1. cadmoselite (CdSe), Pd at the Cd position: r²SCAN+rVV10 (remark: the spin is unsure) number of unpaired electrons in the 0 charge state 2, number of unpaired electrons in the -1 charge state 1, m_loc(Pd), q = 0, PAW-sphere projection 0.92 μ_B, m_loc(Pd), q = -1, PAW-sphere projection 0.59 μ_B
2. rhombohedral BaO3Ti [R3m, no. 160], La at the Ba position: r²SCAN number of unpaired electrons in the +1 charge state 0.0, number of unpaired electrons in the 0 charge state 1
3. S3SeZn4 [P-43m, no. 215], Rh at the Zn position, atomically ordered alloy: r²SCAN (remark: the spin is unsure) number of unpaired electrons in the +2 charge state 1, number of unpaired electrons in the 0 charge state 3, number of unpaired electrons in the -1 charge state 2, m_loc(Rh), q = +2, PAW-sphere projection 0.53 μ_B, m_loc(Rh), q = 0, PAW-sphere projection 1.90 μ_B, m_loc(Rh), q = -1, PAW-sphere projection 1.41 μ_B
4. B-Nb2O5 [C2/c, no. 15], Ir at the Nb position: r²SCAN (remark: the spin is unsure) number of unpaired electrons in the +4 charge state 0.0, number of unpaired electrons in the +3 charge state 1, number of unpaired electrons in the +2 charge state 2, number of unpaired electrons in the +1 charge state 3, number of unpaired electrons in the 0 charge state 2, number of unpaired electrons in the -1 charge state 1
5. MgO2Zn [Pmc2_1, no. 26], Pt at the Mg position, atomically ordered alloy: r²SCAN (remark: the spin is unsure) number of unpaired electrons in the +3 charge state 1, number of unpaired electrons in the +2 charge state 2, number of unpaired electrons in the -1 charge state 1, number of unpaired electrons in the -2 charge state 0.0, m_loc(Pt), q = +3, PAW-sphere projection 0.43 μ_B, m_loc(Pt), q = +2, PAW-sphere projection 0.99 μ_B
6. AlAs8Ga7 [F-43m, no. 216], Bi at the Ga position, ordered-alloy cell, site 4a, As coordination number 4, mean interatomic distance to these As atoms 2.46 Å: r²SCAN number of unpaired electrons in the +2 charge state 0.0, number of unpaired electrons in the +1 charge state 1, number of unpaired electrons in the 0 charge state 0.0, m_loc(Bi), q = +1, PAW-sphere projection 0.00 μ_B
7. O4SnZn2 [P4_122, no. 91], Ta at the Zn position, Wyckoff 4a site, 6-fold coordinated by O, mean neighbour distance 2.13 Å: r²SCAN (remark: a lower state may be missing; the spin is unsure) number of unpaired electrons in the +3 charge state 0.0, number of unpaired electrons in the +2 charge state 1
8. MgZn3Se4 [P-43m], Sc on Zn's site, an ordered alloy: r²SCAN number of unpaired electrons in the +1 charge state 0.0, number of unpaired electrons in the 0 charge state 1
9. 1T-HfS2 [P-3m1], Cu on Hf's site: r²SCAN+rVV10 (remark: the spin is unsure; a lower state may be missing) number of unpaired electrons in the -2 charge state 1, number of unpaired electrons in the -3 charge state 0.0, m_loc(Cu), q = -2, PAW-sphere projection 0.40 μ_B
10. HfO4Zr [Cmmm, no. 65], Cu at the Hf position: r²SCAN (remark: the spin is unsure) number of unpaired electrons in the 0 charge state 1, number of unpaired electrons in the -1 charge state 2, number of unpaired electrons in the -2 charge state 1, number of unpaired electrons in the -3 charge state 0.0, m_loc(Cu), q = 0, PAW-sphere projection 0.72 μ_B, m_loc(Cu), q = -1, PAW-sphere projection 0.95 μ_B
11. zinc-blende BP [F-43m], Br on P's site: r²SCAN number of unpaired electrons in the +2 charge state 0.0, number of unpaired electrons in the +1 charge state 1, number of unpaired electrons in the 0 charge state 0.0, m_loc(Br), q = +1, PAW-sphere projection 0.04 μ_B